Task: estimate the AM05 result for AgIn [P4mm] (initial structure: P4mm) (remark: doubtful).
Answer: DOS within ~0.2 eV of EF 0.360 states/eV per atom